K₃PrSe₆Tm₂ (C2/m, No. 12) | r²SCAN+rVV10 | mean K Bader volume: 21.2 Å3 | mean Pr Bader volume: 20.5 Å3 | mean Tm Bader volume: 15.4 Å3 | mean Se Bader volume: 38.3 Å3